Within RPBE on rescaled PBEsol geometries, the Mo solute atom at the (110) surface of cubic W (Im$\bar{3}$m) (surface: vicinal (5 4 $\bar{1}$), unreconstructed, step direction: [1$\bar{1}$1], terrace width: 11.6 Å, line density: 1 Mo per 8.2 Å of step, site: step edge, substituting W) is found to have an atomic magnetic moment of molybdenum of 0.0 μB.